First-principles data

compound, space group, case, functional, result
Zr4SnGeC2, P-6m2, -, r²SCAN, principal EFG component Vzz at the Sn site -32.0 ×10²¹ V/m²; Sn-site field-gradient asymmetry parameter 0.00; principal EFG component Vzz at the Ge site -21.0 ×10²¹ V/m²; Ge-site field-gradient asymmetry parameter 0.00; absolute value of eQV_zz/h at the germanium nucleus 99.6 MHz; position of the highest-frequency peak in the germanium NQR spectrum 16.6 MHz
SiTaV, No. 189, -, r²SCAN, closest V–Si contact distance 2.41 Å; closest Ta–Si contact distance 2.65 Å
CeAg3F7, Cm, -, r²SCAN, V/N 16 A^3/atom
Ba2In4GaAl3, P-4m2, -, r²SCAN, formation energy per atom -0.4 eV atom⁻¹
Ge2PtRh, No. 31, -, r²SCAN, bulk elastic modulus 172 GPa
O5Rb5U, No. 12, -, r2SCAN+U, L* value 32; CIE a* -4; yellowness (b*) 6; chroma in the CIE L*a*b* colour space 7
C10H7Br3N2O, No. 2, -, r2SCAN+rVV10 shifted to the HSE06 gap, "n(589 nm) at 42° from the b axis 1.75; refractive index at 589 nm for light polarized at 26° to a 2.13; n (λ = 589 nm, E at 27° to c) 2.34"
La3Rh8Sr, No. 160, -, r²SCAN, V/N 19 A^3/atom
In3La8Ni, No. 186, -, r²SCAN, formation energy per atom -0.4 eV atom⁻¹
Cl6ErIn2Li, No. 14, -, r2SCAN+rVV10, closest Li–Cl contact distance 2.54 Å; closest Er–Cl contact distance 2.59 Å; closest In–Cl contact distance 3.19 Å
CoO16P4Sn3, No. 6, -, r2SCAN+U, crystallographic density Dx 4.31 g cm⁻³
CeIrSi, No. 198, -, r²SCAN, unscreened Drude plasma frequency ħω_p 1.80 eV; lowest bare plasma energy over all polarisations 1.66 eV; lowest volume plasmon energy Ep 14.75 eV; solar absorptance at zero transmittance 47 %; daylight transmission at 10 nm thickness 23 %; mean interband ε″ (800–2500 nm) 30
NH4ZrF5·H2O, No. 14, -, r2SCAN with spin–orbit coupling, VB spin splitting 0.00 meV; spin-splitting parameter α of the valence band 0.00 eV Å; spin-orbit-induced spin splitting in the conduction band 0.00 meV; linear spin-splitting coefficient of the conduction band 0.00 eV Å
Au2Ca3, No. 148, -, r²SCAN, Au 5d orbital occupancy per atom 9.9; DOS-weighted average of E − EF over occupied Au 5d states -4.88 eV
C16H19ClO2S, No. 2, -, r2SCAN+rVV10, S 3p orbital occupancy per atom 2.7; occupied S 3p band center relative to the valence band maximum -4.87 eV; Cl 3p orbital occupancy per atom 5.1; occupied Cl 3p band center relative to the valence band maximum -3.49 eV
Al3CuMn2, No. 123, -, r²SCAN, interband contribution to ε2 at 3 eV 18; interband contribution to ε2 at 5 eV 8.4
Cm3Os2O10, No. 2, Os-189 Mossbauer data, r²SCAN, isomer shift δ at the Os site referred to the iridium-189 source -0.81 mm/s
CeRuSn, No. 12, -, r²SCAN, V/N 23 A^3/atom
CCo2IrMg, No. 123, -, r²SCAN, total magnetic moment per atom 0.0 μB/atom
B2GaNb4P, No. 187, -, r²SCAN, B 2p orbital occupancy per atom 2.4; DOS-weighted average of E − EF over occupied B 2p states -2.89 eV; P 3p orbital occupancy per atom 3.5; DOS-weighted average of E − EF over occupied P 3p states -3.89 eV
Au2Cu3Y, No. 191, -, r²SCAN, electronic DOS at the Fermi energy 0.39 per eV per atom
NaS4UY, No. 74, -, HSE06, calculated lowest direct bandgap 2.55 eV
BaMo2O16P4, No. 14, -, r2SCAN+U, O 2p orbital occupancy per atom 5.0; occupied O 2p band center relative to the valence band maximum -3.66 eV
GeO4V, No. 82, -, r2SCAN+U, absolute value of eQV_zz/h at the vanadium nucleus 9.78 MHz; position of the highest-frequency peak in the vanadium NQR spectrum 2.10 MHz; principal EFG component Vzz at the O site 8.71 ×10²¹ V/m²; O-site field-gradient asymmetry parameter 0.12; absolute value of eQV_zz/h at the oxygen nucleus 5.39 MHz; position of the highest-frequency peak in the oxygen NQR spectrum 1.61 MHz